formula & symmetry & system & method & result \\
\hline
ZrFeOs$_{2}$B$_{2}$ & Cmmm & - & MACE-MPA-0 (machine-learned potential) & θ$_{D}$ from the mean sound velocity 439.1 K \\
Ag$_{3}$AsO$_{4}$ & P$\bar{4}$3n & Mn substituting for Ag (MnAg), 1 out of 12 & DFT (PBEsol) & N(E) within ~0.4 eV of E$_{F}$ 0.078 states/eV per atom; spin polarization near E$_{F}$ 28.55 %; net magnetic moment of the simulation cell (spin only) 4.981 μ_B; maximum site-projected spin moment 4.098 μ_B \\
BeHg4Te5 & Cm & (010) surface, 8.9 Å film & DFT (PBEsol) & CBM depth below vacuum 4.12 eV \\
In$_{3}$P$_{2}$As & P6$_{3}$mc & (10$\bar{1}$0)-oriented surface, thickness t = 3.6 Å & mBEEF & ionization potential 5.52 eV \\